Calculations on the (100) surface plane of cesium chromate (Cs₂CrO₄) [Pnma] (terminated by Cs over 2 O, O, Cr and O, from the bulk band edges) with r2SCAN meta-GGA yield an electron affinity of 2.72 eV.
With HSE06 hybrid DFT, we obtain for the (110) surface plane of ordered Mg₀.₅Zn₀.₅Se [Pmc2₁] (terminated by MgZnSe₂ over MgZnSe₂, from the bulk band edges) an electron affinity of 3.59 eV.